First-principles data

formula; space group; functional; density of states within about 0.4 eV of the Fermi energy [states/eV per atom]
SrNiSnGe2; I4mm; TM; 0.369